A C atom (in C10H10Y; bonded to H, 2 C and Y; one of 10 alike) of the adsorbed product of the step O-H* + YCp3 → O-Y(C5H5)2* + CpH on (101) face of alpha-cristobalite SiO2 carrying 4.9 hydroxyls per square nanometre as single silanols (0.61 nm⁻² coverage) was studied in PBEsol ΔSCF on r²SCAN+rVV10 geometries (remark: not checked against measurements; the product may have lower forms), where its core-level C 1s binding-energy shift (relative to C bonded to H, 2 C and Y in gaseous YCp3) equals -0.35 eV.